When F₂H₄HfK₂ (space group Amm2) is calculated with rSCAN (remark: doubtful: it includes the strain energy of another functional's geometry), the energy of mixing ΔE_mix (reference states: K₂HfH₆ and K₂HfF₆, both in space group P6̄2m) is -5.383 meV per atom.